Calculated properties

When AgCu4In (space group #187) is calculated with GGA-PBEsol, the density of states N(E) averaged over approximately EF ± 0.2 eV is 0.314 states/eV per atom.
We ran rSCAN on SiSeBr2 (space group #12) and found that its density of states N(E) averaged over approximately EF ± 0.2 eV is 0.235 states/eV per atom.
When AuBiTe4 (space group P2/m) is calculated with GGA-PBE, the density of states N(E) averaged over approximately EF ± 0.2 eV is 0.379 states/eV per atom.
When HfZn2Ge (space group #123) is calculated with GGA-PBEsol, the density of states N(E) averaged over approximately EF ± 0.2 eV is 0.358 states/eV per atom and the average Fermi velocity is 7.284 10⁵ m/s.
When Cu3Au-type ScPt3 is calculated with GGA-PBE, the density of states N(E) averaged over approximately EF ± 0.2 eV is 0.674 states/eV per atom and the average Fermi velocity is 3.952 10⁵ m/s.
When PbSb2P2I2 (space group #160) is calculated with LAK, the density of states N(E) averaged over approximately EF ± 0.2 eV is 0.542 states/eV per atom.
We ran r²SCAN on HfTiTaN3 (space group P3m1) and found that its density of states N(E) averaged over approximately EF ± 0.2 eV is 0.359 states/eV per atom.
When PtNi3Ge4 (space group #6) (biaxially strained by +1.5% in the (100) plane) is calculated with optB86b-vdW, the density of states N(E) averaged over approximately EF ± 0.2 eV is 0.350 states/eV per atom.
We ran r²SCAN on Co2Ni2PbGe (space group P3m1) and found that its density of states N(E) averaged over approximately EF ± 0.2 eV is 0.849 states/eV per atom.
When CuAl4 (space group #68) is calculated with WC, the density of states N(E) averaged over approximately EF ± 0.2 eV is 0.333 states/eV per atom.
When IrPtSi2 (space group #31) is calculated with GGA-PBEsol, the density of states N(E) averaged over approximately EF ± 0.2 eV is 0.135 states/eV per atom.
As measured, CoFe (Pm-3m) has an ordered moment of 3.05 μB (ordered CsCl type, for Fe, approximate). We ran PW91 on alpha′-CoFe and found that its density of states N(E) averaged over approximately EF ± 0.2 eV is 0.715 states/eV per atom, its average Fermi velocity is 3.483 10⁵ m/s, its spin polarisation of the electronic states near the Fermi level is -60.09 % and its maximum local spin moment is 2.805 μ_B.
We ran r²SCAN on WC-type NbN (space group #187) (-4.5% biaxial strain parallel to (0001), zero out-of-plane strain) and found that its density of states N(E) averaged over approximately EF ± 0.2 eV is 0.080 states/eV per atom, its strain energy per atom is 126.2 meV/atom and its average in-plane normal stress (+ tensile, − compressive) is -45.30 GPa.
We ran DFT-LDA on Ti2InN MAX phase (+3% [0001] uniaxial strain) and found that its density of states N(E) averaged over approximately EF ± 0.2 eV is 0.478 states/eV per atom, its strain energy per atom is 7.243 meV/atom and its longitudinal stress in uniaxial tension (+) or compression (−) is 6.072 GPa.
Experiment gives TaC (Fm-3m) a shear modulus of 221 GPa and a Young's modulus of 550 GPa. We ran GGA-PBE on TaC (space group P-62m) and found that its density of states N(E) averaged over approximately EF ± 0.2 eV is 0.636 states/eV per atom, its arithmetic mean of the Voigt and Reuss shear moduli is 65.80 GPa, its E_VRH is 182.2 GPa, its C11 is 288.7 GPa, its C12 is 241.5 GPa and its C13 is 209.8 GPa.
When CoNiSi2 (space group #26) (biaxially strained by -0.8% in the (001) plane) is calculated with GGA-PBE, the density of states N(E) averaged over approximately EF ± 0.2 eV is 0.343 states/eV per atom.
When InVS2Se2 (space group #156) is calculated with PBE+D3(BJ), the density of states N(E) averaged over approximately EF ± 0.2 eV is 0.584 states/eV per atom, the spin polarisation of the electronic states near the Fermi level is -24.55 % and the maximum local spin moment is 0.777 μ_B.
We ran r²SCAN on Lu3Ru2 (space group P63/m) (remark: doubtful) and found that its density of states N(E) averaged over approximately EF ± 0.2 eV is 0.417 states/eV per atom.
In experiments on CrTe (P63/mmc), the ordered moment is 2.45 μB (NiAs type, for Cr). We ran GGA-PBE on NiAs-type CrTe (space group P63/mmc) (remark: not the ground state) and found that its density of states N(E) averaged over approximately EF ± 0.2 eV is 1.251 states/eV per atom, its average Fermi velocity is 2.846 10⁵ m/s and its maximum local spin moment is 3.089 μ_B.
We ran TPSS on Ni5Si3 (space group #65) and found that its density of states N(E) averaged over approximately EF ± 0.2 eV is 0.442 states/eV per atom.
When Re3B (space group #63) (under 6 GPa pressure) is calculated with GGA-PBEsol, the density of states N(E) averaged over approximately EF ± 0.2 eV is 0.547 states/eV per atom.
We ran RPBE on Ta2Nb2C2TeS (space group #25) (+2% [010] uniaxial strain) and found that its density of states N(E) averaged over approximately EF ± 0.2 eV is 0.404 states/eV per atom and its longitudinal stress in uniaxial tension (+) or compression (−) is 5.487 GPa.
We ran r²SCAN on TaTi3Si3Ge (space group Pm) and found that its density of states N(E) averaged over approximately EF ± 0.2 eV is 0.452 states/eV per atom.
We ran GGA-PBE on Ti6GaSb (space group #187) (under 7.5 GPa pressure) and found that its density of states N(E) averaged over approximately EF ± 0.2 eV is 0.979 states/eV per atom.
When TiNbO4 (space group #65) is calculated with DFT-LDA, the density of states N(E) averaged over approximately EF ± 0.2 eV is 0.555 states/eV per atom.
We ran optB88-vdW on SrVSb2 (space group #139) (remark: not the ground state) and found that its density of states N(E) averaged over approximately EF ± 0.2 eV is 0.664 states/eV per atom, its spin polarisation of the electronic states near the Fermi level is -19.63 % and its maximum local spin moment is 0.448 μ_B.
When Zn3Se2Te (space group P-3m1) is calculated with GGA-PBEsol, the density of states N(E) averaged over approximately EF ± 0.2 eV is 0.270 states/eV per atom.
We ran r²SCAN on Fe2Co3Ni3 (space group #115) (biaxially strained by +1% in the (001) plane) and found that its density of states N(E) averaged over approximately EF ± 0.2 eV is 0.584 states/eV per atom, its spin polarisation of the electronic states near the Fermi level is -57.87 % and its maximum local spin moment is 2.955 μ_B.
We ran r²SCAN on CoRu2 (space group Fm-3m) (on the lattice of CoCu2) and found that its density of states N(E) averaged over approximately EF ± 0.2 eV is 1.063 states/eV per atom, its average Fermi velocity is 3.776 10⁵ m/s, its spin polarisation of the electronic states near the Fermi level is -8.38 % and its maximum local spin moment is 1.294 μ_B.
We ran DFT-LDA on B2 CoAl and found that its density of states N(E) averaged over approximately EF ± 0.2 eV is 0.432 states/eV per atom and its average Fermi velocity is 3.239 10⁵ m/s.
We ran GGA-PBE on Co3NiSi4 (space group R3) (-1.5% biaxial strain in the (0001) plane) and found that its density of states N(E) averaged over approximately EF ± 0.2 eV is 0.405 states/eV per atom and its average in-plane normal stress (+ tensile, − compressive) is -6.300 GPa.
When IrCu2 (space group #139) (biaxially strained by -1% in the (110) plane) is calculated with GGA-PBE, the density of states N(E) averaged over approximately EF ± 0.2 eV is 0.894 states/eV per atom and the average Fermi velocity is 3.757 10⁵ m/s.